V3S (space group P42/nbc) was studied in DFT (r2SCAN), where its calculated density equals 6.17 g/cm3, its energy above the convex hull of competing phases equals 32 meV/atom, its cohesive energy E<sub>c</sub> equals 4.87 eV/atom and its Fermi-level density of states equals 0.63 per eV per atom.
rhombohedral Cs<sub>4</sub>Sr(SH)<sub>3</sub>(SeH)<sub>3</sub> (space group R3c, rhombohedral) was studied in hybrid DFT (HSE06), where its computed VBM–CBM gap equals 4.08 eV.
Within hybrid DFT (HSE06), orthorhombic Sn<sub>12</sub>Ge<sub>3</sub>IrO<sub>31</sub>F (space group Fmm2, orthorhombic) is found to have a computed VBM–CBM gap of 1.06 eV.
Gd2B5 (space group P21/c) was studied in DFT (r2SCAN), where its computed VBM–CBM gap equals 0.00 eV.
Experiment gives Ca5Mg4V6O24 (garnet, Ia-3d) an optical gap of 2.59 eV (powder, diffuse reflectance). Within r2SCAN+U+rVV10, tetragonal Ca<sub>5</sub>Mg<sub>4</sub>V<sub>6</sub>O<sub>24</sub> (space group I4<sub>1</sub>22, tetragonal) is found to have a computed VBM–CBM gap of 3.55 eV.
Within DFT (r2SCAN), Na2CaMn2GeV2O12 (space group I41/acd) is found to have a mean atomic volume of 11.6 A^3/atom.
Within r2SCAN+rVV10, the (001) face of monoclinic V<sub>2</sub>Mo<sub>2</sub>O<sub>11</sub> (space group P2<sub>1</sub>/m, monoclinic) is found to have an electron affinity at the semilocal level of 7.22 eV and a semilocal ionization energy of 8.77 eV.
The (10-11) face of hexagonal AlNbN<sub>2</sub> (space group P6<sub>3</sub>/mmc, hexagonal) was studied in DFT (r2SCAN), where its surface energy σ equals 2.58 J/m².